At the ωB97M-V/C-PCM//B3LYP-D4 level, the aqueous cleavage of the Si-Si bond of SiH(SiH3)2-SiH3 (a cluster model of silicon) by HF2⁻ (1 further explicit water, etchant at 1 mol/L, associative path) (remark: this method missed its lab check; in ωB97M-V/SMD it lies below a neighboring minimum, so is no barrier from that side; with so few waters the separated reactants lie too high, so the etchant seems too reactive) shows a ΔG(TS3, H transfer) vs. separated reactants at 25 °C of 101.1 kJ mol⁻¹.
At the ωB97M-V/SMD//B3LYP-D4 level, aqueous-phase rupture of the Si-H bond of Si(OSiH3)2(SiH3)-H (Si native oxide cluster) by OH⁻ accompanied by N(CH3)4⁺ (with 3 extra water molecules treated explicitly, 1 mol L⁻¹ preassembled etchant, via an associative pathway) (remark: this method missed its lab check; in ωB97M-V/SMD it lies below a neighboring minimum, so is no barrier from that side) shows a ΔG(TS3, H transfer) vs. separated reactants at 25 °C of 1.4 kJ mol⁻¹.
According to ωB97M-V/SMD//B3LYP-D4, OH⁻-induced splitting of SiF3-N(CH3)SiH3 (SiCN model cluster) at its Si–N bond under aqueous conditions (explicit solvation by 3 further H2O, 1 mol dm⁻³ etchant, by an associative mechanism) (remark: this method missed its lab check; in ωB97M-V/SMD it lies below a neighboring minimum, so is no barrier from that side) has a ΔG(TS3, H transfer) vs. separated reactants at 25 °C of -28.3 kJ mol⁻¹ and a ΔG‡ of TS4 (Si–N bond scission) measured from the separated reactants at 25 °C of -48.1 kJ mol⁻¹.
At the PBE0-D3(BJ)/SMD//B3LYP-D4 level, the aqueous cleavage of the Si-Si bond of SiF3-SiF3 (a cluster model of silicon) by OH⁻ (3 further explicit waters, etchant at 1 mol/L, associative path) (remark: this method missed its lab check; the vibrations don't confirm a saddle) shows a ΔG‡ for Si-O bond formation via TS3 measured from the separated reactants at 25 °C of -60.7 kJ mol⁻¹.
According to r2SCAN-D4/SMD//B3LYP-D4, the aqueous cleavage of the Si-H bond of Si(SiH3)3-H (a cluster model of silicon) by OH⁻ (2 further explicit waters, etchant at 1 mol/L, associative path) (remark: this method missed its lab check; in ωB97M-V/SMD it lies below a neighboring minimum, so is no barrier from that side) has a ΔG(TS3, H transfer) vs. separated reactants at 25 °C of 35.2 kJ mol⁻¹.